First-principles data

ordered Si0.5Ge0.5C (space group P-6m2), under biaxial strain of -2.25% in the (10-10) plane, other dimensions fixed; rev-vdW-DF2; ⟨dNN⟩: 1.805 Å; d_min(C–first shell): 1.805 Å; longest C–neighbour distance in the first coordination sphere: 1.816 Å
TaNbC2 (space group Fd-3m); SevenNet-0 (machine-learned potential); B0: 306 GPa